* InTlO2 (space group R-3m, no. 166): r²SCAN formation enthalpy -1.34 eV/atom
* CsAuI4O12 (space group C2, no. 5): r²SCAN formation enthalpy -0.45 eV/atom